Simulation summary

[r2SCAN] Na2LiOs2O6 in R-3: net moment = 0.08 μB per atom